{"compound": "Sr₄AuN₂I", "space_group": "R3̄m", "system": "neutral Au antisite on the I site (AuI), periodic cell with 32 atoms", "method": "r²SCAN+D3(BJ)", "theoretical widest band gap in the vicinity of the Fermi level [eV]": 0.946, "theoretical HOMO-LUMO gap [eV]": 0.946}
{"compound": "RbCa2Cl5", "space_group": "Immm", "system": "(100) surface, 4.2 Å film", "method": "r2SCAN meta-GGA", "electron affinity [eV]": 1.5}
{"compound": "Pt₅Sn", "space_group": "C2/m", "system": "(100)-oriented surface, thickness t = 4.2 Å", "method": "HSE06 hybrid DFT", "D(E) averaged from about 0.2 eV below to about 0.2 eV above E_F [states/eV per atom]": 0.695}
{"compound": "Y₈BTe₄S₃", "space_group": "R3̄m", "method": "HSE06 hybrid DFT", "D(E) averaged from about 0.4 eV below to about 0.4 eV above E_F [states/eV per atom]": 0.273}
{"compound": "SrLaAsS", "space_group": "R3m", "system": "neutral vacant La site (VLa), 28-atom simulation cell, with respect to the elemental phases", "method": "DFT (PBEsol)", "remark": "doubtful", "E_form [eV]": 6.8}
{"compound": "Rb2NaP", "space_group": "P63/mmc", "system": "(10-10) surface, 4.6 Å film", "method": "DFT (PBEsol)", "E_surf [J/m2]": 0.2}
{"compound": "AlCl₃ (aluminum trichloride)", "system": "Pb replacing Al (PbAl) in a sheet, 1 of 8 replaced", "method": "DFT-LDA", "remark": "doubtful: it includes the strain energy of another functional's geometry", "energy of substitution [eV]": 3.8}
{"compound": "Sc2Pd3Sn2", "space_group": "R3m", "system": "(11-20) surface, 11.3 Å film", "method": "SOGGA", "remark": "doubtful: it includes the strain energy of another functional's geometry", "E_surf [J/m2]": 1.4}